Computed values

formula & space group & system & theory & remark & result \\
\hline
MgZnO$_2$ (Pmc2₁) containing 6.6×10²⁰ cm⁻³ H dopants on O sites (H occupancy of 1.56% of the O sites) & - & ordered alloy, periodic array of neutral dopants, site beside 2 Mg and 2 Zn, at the undoped r2SCAN lattice, site symmetry m, no spin-orbit coupling & LAK on r²SCAN geometries & not checked against measurements; another form is close in energy, and other methods may prefer it & Fermi-surface band velocity as a fraction of the undoped band's, corrected for folding by the dopant superlattice 0.86; spectral weight retained by the unfolded band at E$_F$ 88 %; H contribution to the band at the Fermi level 0.6 %; host band weight on the substitution site before doping (at the Fermi surface) 1.0 % \\
amorphous multicomponent oxide with In, Ga and Zn cations in a mole ratio of 1:2:1 & - & H atom (neighbours Ga at 1.65 Å (which has 3 O), Ga at 1.80 Å (4 O); nearest O at 2.61 and 2.64 Å) at an O vacancy holding one H (charge -1; as H on metal; the missing O was bonded to 1 In and 2 Ga; nearest metals Ga at 1.9 Å, Ga at 1.9 Å, Zn at 3.0 Å, Ga at 3.1 Å and Ga at 3.2 Å) & HSE06 on r²SCAN geometries & such values missed their lab check, which had only other elements; a learned potential made the glass; it may ionize in a larger cell; metals trap two of the electrons, and in HSE06 such forms are almost never as stable as charge +1; includes a lasting rearrangement of the glass & ²H quadrupolar coupling constant (C_Q) 0.078 MHz; EFG asymmetry parameter η 0.30 \\
hydroxylated α-cristobalite SiO$_2$(101) (single silanols, 4.9 OH/nm²) & - & surface O atom (bonded to H and Si, and to Al of the adsorbate; 0.2 Å above the adsorbate-free surface's top heavy atom) beside intact adsorbed Al(tBu)3, coverage 0.61 per nm² & r²SCAN+rVV10 & - & interatomic distance between bonded O and H atoms 0.98 Å; interatomic distance between bonded O and Si atoms 1.66 Å; surface–adsorbate O–Al bond length 2.03 Å \\
cubic RuSi (ruthenium monosilicide) & Pm$\bar{3}$m & carbon atoms randomly occupying ruthenium lattice sites, 6.1 per 100 lattice sites, or 12% of the Ru sites & DFT (PBEsol) & the lattice partly rebuilt itself on relaxing & r.m.s. atomic displacement √⟨u²⟩ relative to the lattice sites 0.46 Å; largest principal strain against the perfect crystal at equal volume, in any cell, uncertain by up to 2 points 0.9 % \\